Simulation summary

When NaEuC2O6 [Pmc2_1, no. 26] is calculated with DFT-r2SCAN, the magnetisation is 0.62 T.